First-principles data

Crystal & Case & Theory & Remark & Isotropic Zn-67 hyperfine coupling of the atom with the most spin (charge state +4) [MHz] \\
\hline
C on O's site with added H near the interface of amorphous HfO2 on amorphous InGaZnO4 & 6.1 Å into the amorphous InGaZnO4 from interface 1 & HSE & one site in one model; its depth differs with its charge; this method missed its lab check & 532.0 \\